According to r²SCAN, hexagonal hafnium nickel phosphide (HfNiP) (P6_3/mmc, hexagonal) has an electrons per atom (filled shells, Hf 5d) of 3.2, a band centre from the Fermi level (filled shells, Hf 5d) of -3.09 eV, an electrons per atom (filled shells, Ni 3d) of 8.8, a band centre from the Fermi level (filled shells, Ni 3d) of -2.78 eV, an electrons per atom (filled shells, P 3p) of 3.8 and a band centre from the Fermi level (filled shells, P 3p) of -5.01 eV.